[DFT (r2SCAN)] BaMgO2 [Cmcm]: volume per atom = 16 Å^3/atom
[hybrid DFT (HSE06)] tetragonal RhPb2 [I4/mcm] (remark: without LO-TO splitting): ω_max(Γ) = 179 1/cm
[PET-OMAD-S (machine-learned potential)] tetragonal Ga4PAs2Sb [P-42m] (remark: without LO-TO splitting): ω_max(Γ) = 322 1/cm
[DFT (r2SCAN)] triclinic SnSi2P3 [P1]: directionally averaged hole effective mass (harmonic mean) = 0.367 mₑ
[rVV10] hexagonal NdHI2 [P6_3/mmc], +1.5% [11-20]/[0001] shear strain (remark: doubtful: the run may have ended in a false, metastable or unconverged electronic or spin state): calculated band gap = 0.5 eV
[DFT (r2SCAN)] L12 Ni3Sn, ε_biax = +3% in the (001) plane, all other strains zero: mean nearest-neighbour distance = 2.647 Å, shortest Ni–neighbor distance in the first coordination shell = 2.647 Å, longest center-to-vertex distance in the Ni coordination polyhedron = 2.686 Å
[DFT (LDA)] cubic HfAgCu4 [F-43m]: density of states within about 0.2 eV of the Fermi energy = 0.531 states/eV per atom
[DFT (r2SCAN)] tetragonal Au2AgCuIn2 [P-4m2] (remark: without LO-TO splitting): ω_max(Γ) = 160 1/cm
[DFT (r2SCAN)] orthorhombic Cs2SICl3Br2 [Fmm2]: ΔH_f = -1.1 eV/atom
[hybrid DFT (HSE06)] NiCu2Sn4 [C2/m], -1% uniaxial strain along [001]: calculated band gap = 0.0 eV
[MACE-MPA-0 (machine-learned potential)] monoclinic Zr2NiPb [P2_1/m] (remark: doubtful: it relaxed to a cell whose proportions differ from the given one's by over 8%): ΔH_f = -0.2 eV/atom
[TASK] Cu2HgSiSTe2Se [Cm]: calculated band gap = 0.5 eV
[hybrid DFT (HSE06)] tetragonal Sn2PbSi5 [P-42m], in the unit cell of Sn2GeSi5: calculated band gap = 0.5 eV
[GW (G0W0 from HSE06)] tetragonal cadmium orthogermanate [I-42m]: calculated direct gap E_g,dir = 3.843 eV
[DFT (LDA)] tetragonal Cs2GeCl4Br2 [I4/mmm]: electron effective mass = 0.46 mₑ
[PET-OMat-S (machine-learned potential)] tetragonal ZrTa3Cr8 [P-4m2]: Hill shear modulus = 76.86 GPa, isotropic Young's modulus in the Voigt–Reuss–Hill (VRH) scheme = 207.2 GPa, c11 = 333.3 GPa, c12 = 165.8 GPa, c13 = 181.2 GPa, c33 = 317.3 GPa
[DFT (PBEsol)] monoclinic AuAsO2 [P2_1/m]: shortest Au–neighbor distance in the first coordination shell = 2.042 Å, longest center-to-vertex distance in the Au coordination polyhedron = 2.061 Å
[HISS+SOC] monoclinic MgBi2O6 [C2/m]: volume per atom = 13 Å^3/atom
[DFT (r2SCAN)] orthorhombic TaNbC [Fmmm]: lowest ω_opt(Γ) (< 0 if imaginary) = 143.7 1/cm
[MACE-MPA-0 (machine-learned potential)] cubic TiMo2Pt [F-43m]: ΔH_f = -0.3 eV/atom
[DFT (r2SCAN)] monoclinic VWGe2Si2 [C2/m]: bulk resistivity at room temperature = 17 micro-ohm cm
[DFT (LDA)] Zr2Ge [I4/mcm]: ΔH_f = -0.8 eV/atom
[DFT (r2SCAN)] tetragonal Mn2Pt3 [I4/mmm] (remark: not the ground state): polycrystalline shear wave velocity = 2.206 km/s, Debye temperature derived from elastic moduli = 298.3 K
[r2SCAN+D3(BJ)] Y2O2BrI [P4mm], +6.75% shear strain between [110] and [001]: calculated band gap = 4.0 eV
[hybrid DFT (HSE06)] tetragonal KO4Cl [I-42m]: calculated direct gap E_g,dir = 8.029 eV; vs lab value: KO4Cl (Pnma): band gap 6.0 eV (approximate value)
[LAK] AlBN2 [P-4m2], at 2.5 GPa: volume per atom = 8 Å^3/atom
[r2SCAN+SOC] monoclinic Rb2SnZn2Te4 [C2/m]: volume per atom = 35 Å^3/atom
[BEEF-vdW] Mg3Ru2Ag [P4/mmm]: volume per atom = 17 Å^3/atom
[DFT (r2SCAN)] monoclinic Sc2Ge2Te7 [C2/m]: density of states within about 0.4 eV of the Fermi energy = 0.427 states/eV per atom
[DFT (PBEsol)] Cs4Sn3PbSb4 [P3m1], -2.4% biaxial strain in the (10-10) plane, other dimensions held: strain energy per atom = 8.002 meV atom⁻¹, average in-plane stress (tensile positive) = -1.412 GPa
[MACE-MPA-0 (machine-learned potential)] Si2Ge3C [Imm2], -0.5% biaxial strain in the (001) plane (remark: without LO-TO splitting): ω_max(Γ) = 488 1/cm
[DFT (PBEsol)] hexagonal IrRu3 [P6_3/mmc]: bulk modulus B_0 = 364 GPa